DFT results

Dy2RhAg in Fm-3m, (331) surface | r²SCAN | surface formation energy: 1.17 J/m2